B1WC predicts that AgAuAl2S4 (I-4, No. 82) has a calculated E_gap of 2.42 eV.